* *Si3H8 → *SiH3SiHSiH3 + *H on TaSi2(10-12) (Si-terminated): harmonic transition-state theory on optB88-vdW//rev-vdW-DF2 (remark: the same calculation in rev-vdW-DF2 missed its lab check on barriers; an adsorbate has partly split; the barrier may be too low, as DFT didn't follow the whole path; it probably has a faster way to split) log10 of the backward rate constant in s⁻¹ (300 °C, per site at unit coverages) 5.1
* decomposition of surface-bound MoF6 to surface-bound MoF5 and F on Mo(110) with 23.2 coadsorbed B atoms per nm², 1.12 nm² of surface per periodic cell: harmonic transition-state theory on RPBE//rev-vdW-DF2 (remark: a ligand has nearly left the adsorbed molecule; only an estimate, as no saddle converged; may be too fast, as any rise to the separated fragments isn't counted) log10 of the backward rate constant in s⁻¹ (300 °C, per site at unit coverages) 5.0
* the reaction SiI* → I* + Si* on Si/Ti-terminated C54-TiSi2(131) (axes a < b < c): harmonic transition-state theory on r2SCAN+rVV10//rev-vdW-DF2 (remark: the same calculation in rev-vdW-DF2 missed its lab check on barriers) log10 of the backward rate constant in s⁻¹ (300 °C, per site at unit coverages) -1.6
* the reaction SiCl3CH2CHCH2* → SiCl2CH2CHCH2* + Cl* on Co/Si-terminated CoSi(100): harmonic transition-state theory on optB88-vdW//rev-vdW-DF2 (remark: the same calculation in rev-vdW-DF2 missed its lab check on barriers; DFT didn't follow the whole path) log10 of the backward rate constant in s⁻¹ (300 °C, per site at unit coverages) -0.2, log10 of the reaction probability per collision from the gas (300 °C) 0.0
* *SiH3F → *SiH2F + *H over Ru(0001): harmonic transition-state theory on RPBE//rev-vdW-DF2 (remark: it probably has a faster way to split; no saddle, as the path falls straight to the products; a reactant or product has no intact minimum; further bonds break past the saddle) log10 of the backward rate constant in s⁻¹ (300 °C, per site at unit coverages) 12.6
* the reaction O2* → 2 O* on Si-terminated Mo3Si(110): harmonic transition-state theory on RPBE//rev-vdW-DF2 (remark: a lower minimum than the products' lies just after the saddle; it probably has a faster way to split) log10 of the backward rate constant in s⁻¹ (300 °C, per site at unit coverages) -16.3
* the reaction Zn(C2H5)* + RhF6* → Zn(C2H5)F* + RhF5* on Rh(111): harmonic transition-state theory on rev-vdW-DF2 (remark: this method missed its lab check on barriers; the saddle is only one stage's, and another may be higher; a lower minimum than the products' lies just after the saddle; DFT didn't follow the whole path) log10 of the backward rate constant in s⁻¹ (300 °C, per site at unit coverages) 1.3
* reaction Ti(CH3CH(CH3)O)4(NH3)* → Ti(CH3CH(CH3)O)3(NH3)* + CH3CH(CH3)O* on N/Ti-terminated TiN(100): harmonic transition-state theory on rev-vdW-DF2 (remark: this method missed its lab check on barriers; a lower minimum than the products' lies just after the saddle) log10 of the backward rate constant in s⁻¹ (300 °C, per site at unit coverages) 8.3
* SiF4* ⟶ SiF3* + F* at the Si-terminated (011) facet of IrSi (lattice constants b < a < c): harmonic transition-state theory on RPBE//rev-vdW-DF2 log10 of the backward rate constant in s⁻¹ (300 °C, per site at unit coverages) -4.0, log10 of the reaction probability per collision from the gas (300 °C) -12.1
* the reaction N2H4* + Cl* → NH2NH* + HCl* on Ir(111): harmonic transition-state theory on optB88-vdW//rev-vdW-DF2 (remark: the same calculation in rev-vdW-DF2 missed its lab check on barriers) log10 of the backward rate constant in s⁻¹ (300 °C, per site at unit coverages) 10.9
* *SiH2I2 → *SiH2I + *I on NiSi2(111) (Si-terminated): harmonic transition-state theory on RPBE//rev-vdW-DF2 log10 of the backward rate constant in s⁻¹ (300 °C, per site at unit coverages) 0.4, log10 of the reaction probability per collision from the gas (300 °C) -10.3
* *WOI4 → *WI4 + *O over W(110): harmonic transition-state theory on rev-vdW-DF2 (remark: this method missed its lab check on barriers; no saddle, as the path falls straight to the products; a reactant or product has no intact minimum; further bonds break past the saddle) log10 of the backward rate constant in s⁻¹ (300 °C, per site at unit coverages) 4.4
* SiI2N(CH3)2* dissociation to SiIN(CH3)2* + I* over the hexagonal MoSi2(10-11) surface with Si termination: harmonic transition-state theory on RPBE//rev-vdW-DF2 (remark: the surface itself rearranges) log10 of the backward rate constant in s⁻¹ (300 °C, per site at unit coverages) 5.3
* Ta(CH3)2(NH)Cl2* decomposition to Ta(CH3)(NH)Cl2* and CH3* over the N-terminated (10-11) facet of epsilon-TaN: harmonic transition-state theory on optB88-vdW//rev-vdW-DF2 (remark: the same calculation in rev-vdW-DF2 missed its lab check on barriers; a reactant or product has no intact minimum) log10 of the backward rate constant in s⁻¹ (300 °C, per site at unit coverages) -4.7
* surface reaction Al(CH3)3(ads) + CuCl(ads) → Al(CH3)3Cl(ads) + Cu(ads) on Al-terminated θ-CuAl2(001): harmonic transition-state theory on r2SCAN+rVV10//rev-vdW-DF2 (remark: the same calculation in rev-vdW-DF2 missed its lab check on barriers; the surface itself rearranges) log10 of the backward rate constant in s⁻¹ (300 °C, per site at unit coverages) 9.7
* SiF_ads + H_ads -> HF_ads + Si_ads on t-WSi2(112) (Si-terminated): harmonic transition-state theory on RPBE//rev-vdW-DF2 log10 of the backward rate constant in s⁻¹ (300 °C, per site at unit coverages) 6.8
* the reaction Al(CH3CH(CH2)CH3)* + H* → Al* + CH3CH(CH3)CH3* on Al-terminated Al3Ta(110): harmonic transition-state theory on r2SCAN+rVV10//rev-vdW-DF2 (remark: the same calculation in rev-vdW-DF2 missed its lab check on barriers) log10 of the backward rate constant in s⁻¹ (300 °C, per site at unit coverages) -4.6
* the reaction CO* → C* + O* on Al/Ni-terminated NiAl(110) precovered with 8.5 CO per nm², 0.94 nm² cell: harmonic transition-state theory on optB88-vdW//rev-vdW-DF2 (remark: the same calculation in rev-vdW-DF2 missed its lab check on clean surfaces' barriers; the surface itself rearranges; the barrier may be too high, as the path starts above the reactants' lowest state; the saddle has no imaginary mode on a rigid slab; the saddle is mainly another motion than the bond's breaking) log10 of the backward rate constant in s⁻¹ (300 °C, per site at unit coverages) -4.5
* Mo(NH2)Cl* → Mo(NH2)* + Cl* on the Mo/N-terminated β-Mo2N(001) surface: harmonic transition-state theory on r2SCAN+rVV10//rev-vdW-DF2 (remark: the same calculation in rev-vdW-DF2 missed its lab check on barriers) log10 of the backward rate constant in s⁻¹ (300 °C, per site at unit coverages) 12.3
* the reaction SiI3N(C(CH3)(NCH3))(CH3)* → SiI2N(C(CH3)(NCH3))(CH3)* + I* on Si-terminated MnP-type RhSi(011) (axes b < a < c): harmonic transition-state theory on optB88-vdW//rev-vdW-DF2 (remark: the same calculation in rev-vdW-DF2 missed its lab check on barriers) log10 of the backward rate constant in s⁻¹ (300 °C, per site at unit coverages) -4.4, log10 of the reaction probability per collision from the gas (300 °C) 0.0
* CHC(ads) → C2(ads) + H(ads) on CoAl(110) with mixed Al/Co termination: harmonic transition-state theory on rev-vdW-DF2 (remark: this method missed its lab check on barriers; the program warned about an electronic state) log10 of the backward rate constant in s⁻¹ (300 °C, per site at unit coverages) 4.2
* AlH(CH3)F(ads) → AlH(CH3)(ads) + F(ads) on RhAl(110) with mixed Al/Rh termination: harmonic transition-state theory on rev-vdW-DF2 (remark: this method missed its lab check on barriers; a bond is so stretched that an adsorbate may be little more than its pieces; the saddle has no imaginary mode on a rigid slab) log10 of the backward rate constant in s⁻¹ (300 °C, per site at unit coverages) 10.3
* scission of chemisorbed RuH2(PF3)4 into adsorbed RuH2(PF3)3 and adsorbed PF3 on CsCl-type RuSi(110) with Ru/Si termination: harmonic transition-state theory on RPBE//rev-vdW-DF2 log10 of the backward rate constant in s⁻¹ (300 °C, per site at unit coverages) -8.8, log10 of the reaction probability per collision from the gas (300 °C) -16.6
* reaction HCl* → Cl* + H* on Si-terminated ZrSi2(021) (axes c < a < b): harmonic transition-state theory on optB88-vdW//rev-vdW-DF2 (remark: the same calculation in rev-vdW-DF2 missed its lab check on barriers; the saddle is mainly another motion than the bond's breaking) log10 of the backward rate constant in s⁻¹ (300 °C, per site at unit coverages) -3.4, log10 of the reaction probability per collision from the gas (300 °C) -0.2